DFT results

Crystal, Symmetry, Case, Method, DOS within ~0.2 eV of E_F [states/eV per atom], Average v_F [10⁵ m/s], Energy difference ΔE with respect to the unstrained lattice [meV atom⁻¹], avg. in-plane stress (+ = tension) [GPa]
PtAu3, #12, under biaxial strain of -2.4% in the (001) plane, SG4, 0.380, 8.169, 7.808, -3.427